First-principles data

[DFT-PBEsol] CaF2-type platinum dialuminide, (110) slab, 8.3 Å thick layer: mean nearest-neighbour (NN) spacing = 2.504 Å, separation of the film's two opposite outermost atomic planes = 6.085 Å, minimum interatomic distance = 2.503 Å
[DFT-PBEsol] Ta2NbSi6, (001)-oriented slab, t_film ≈ 13 Å, surface ∥ parent {0001}_hex, Mo replacing the outermost Ta: mean nearest-neighbour (NN) spacing = 2.530 Å, vertical distance between the top and bottom atoms = 11.02 Å, distance from a substituted site to the nearest host atom in the film = 2.431 Å
[DFT-PBEsol] ordered W0.8Mo0.2 in Fmmm, (010) slab, 4.5 Å thick layer: mean nearest-neighbour (NN) spacing = 2.572 Å, separation of the film's two opposite outermost atomic planes = 2.086 Å, minimum interatomic distance = 2.515 Å
[DFT-PBE] tetragonal diiron arsenide in P4/nmm, (100) slab, 9.2 Å thick layer: mean nearest-neighbour (NN) spacing = 2.419 Å, separation of the film's two opposite outermost atomic planes = 8.097 Å, minimum interatomic distance = 2.334 Å
[PBE+D3(BJ)] Sn2ZnO3 in P2_1/m, two-dimensional structure, 2-layer slab: mean nearest-neighbour (NN) spacing = 2.098 Å, vertical distance between the top and bottom atoms = 7.218 Å, mean interlayer d-spacing = 4.043 Å
[DFT-PBE] Ga2Al3As2Sb3 in Cm, (010) slab, 6.4 Å thick layer: mean nearest-neighbour (NN) spacing = 2.563 Å, separation of the film's two opposite outermost atomic planes = 5.021 Å, minimum interatomic distance = 2.458 Å
[DFT-r2SCAN] TiTaCoAl3 in Amm2, (010) surface, 7.3 Å film: mean nearest-neighbour (NN) spacing = 2.541 Å, separation of the film's two opposite outermost atomic planes = 5.956 Å, minimum interatomic distance = 2.367 Å
[DFT-PBE] CrAs in Pnma, (010) surface, 5.4 Å film: mean nearest-neighbour (NN) spacing = 2.448 Å, separation of the film's two opposite outermost atomic planes = 3.677 Å, minimum interatomic distance = 2.447 Å
[DFT-PBEsol] Cu2O in Pn-3m, (111) surface, 7.3 Å film: mean nearest-neighbour (NN) spacing = 1.841 Å, separation of the film's two opposite outermost atomic planes = 6.209 Å, minimum interatomic distance = 1.825 Å
[DFT-PBE] Hg3Zn2Se2Te3 in R3m, (11-20) slab, 4.5 Å thick layer: mean nearest-neighbour (NN) spacing = 2.595 Å, separation of the film's two opposite outermost atomic planes = 3.051 Å, minimum interatomic distance = 2.409 Å
[DFT-PBE] SrSnSe2 in R-3m, (11-20) slab, 4.4 Å thick layer: mean nearest-neighbour (NN) spacing = 2.791 Å, separation of the film's two opposite outermost atomic planes = 1.906 Å, minimum interatomic distance = 2.721 Å
[rev-vdW-DF2] CdI2-type germanium(II) iodide in P-3m1, two-dimensional structure, 2-layer slab: mean nearest-neighbour (NN) spacing = 3.017 Å, vertical distance between the top and bottom atoms = 10.40 Å, mean interlayer d-spacing = 6.871 Å
[DFT-PBE] PtNiGeSi in P2_1, (100) slab, 4.9 Å thick layer: mean nearest-neighbour (NN) spacing = 2.394 Å, separation of the film's two opposite outermost atomic planes = 3.269 Å, minimum interatomic distance = 2.366 Å
[DFT-PBEsol] TaMoN2 in P-3m1, (10-10) slab, 7.4 Å thick layer: mean nearest-neighbour (NN) spacing = 2.121 Å, separation of the film's two opposite outermost atomic planes = 6.222 Å, minimum interatomic distance = 2.087 Å
[DFT-PBEsol] ordered Sn0.5Ge0.25Si0.25 in Cm, (010) slab, 11.0 Å thick layer: mean nearest-neighbour (NN) spacing = 2.632 Å, separation of the film's two opposite outermost atomic planes = 8.620 Å, minimum interatomic distance = 2.489 Å
[DFT-PBEsol] MgAl in R-3m, (10-10) slab, 3.5 Å thick layer: mean nearest-neighbour (NN) spacing = 2.813 Å, separation of the film's two opposite outermost atomic planes = 2.671 Å, minimum interatomic distance = 2.669 Å
[DFT-PBE] In3P2Sb in I-4m2, (100) slab, 8.8 Å thick layer: mean nearest-neighbour (NN) spacing = 2.613 Å, separation of the film's two opposite outermost atomic planes = 7.263 Å, minimum interatomic distance = 2.542 Å
[DFT-PBE] HfTiN2 in P4/nmm, (100) surface, 6.3 Å film: mean nearest-neighbour (NN) spacing = 2.076 Å, separation of the film's two opposite outermost atomic planes = 4.625 Å, minimum interatomic distance = 1.994 Å
[DFT-PBEsol] ordered Ge0.5Si0.5O2 in P-42_1m, (100) slab, 4.3 Å thick layer: mean nearest-neighbour (NN) spacing = 1.752 Å, separation of the film's two opposite outermost atomic planes = 4.038 Å, minimum interatomic distance = 1.714 Å
[DFT-PBEsol] wurtzite indium monoarsenide in P6_3mc, (10-10) slab, 11.2 Å thick layer: mean nearest-neighbour (NN) spacing = 2.607 Å, separation of the film's two opposite outermost atomic planes = 9.297 Å, minimum interatomic distance = 2.553 Å
[DFT-PBE] Sn2Si2Ge3C in Cm, (010) surface, 5.8 Å film: mean nearest-neighbour (NN) spacing = 2.238 Å, separation of the film's two opposite outermost atomic planes = 4.887 Å, minimum interatomic distance = 1.835 Å
[DFT-PBEsol] titanium monosilicide (TiSi) in Cmmm, (100) slab, 7.2 Å thick layer: mean nearest-neighbour (NN) spacing = 2.618 Å, separation of the film's two opposite outermost atomic planes = 5.480 Å, minimum interatomic distance = 2.587 Å
[DFT-PBEsol] Ga2AlP3 in I-4m2, (100) slab, 5.8 Å thick layer: mean nearest-neighbour (NN) spacing = 2.338 Å, separation of the film's two opposite outermost atomic planes = 4.281 Å, minimum interatomic distance = 2.320 Å
[DFT-PBEsol] rock-salt PbTe in Fm-3m, (110) surface, 9.1 Å film: mean nearest-neighbour (NN) spacing = 3.032 Å, separation of the film's two opposite outermost atomic planes = 7.079 Å, minimum interatomic distance = 3.026 Å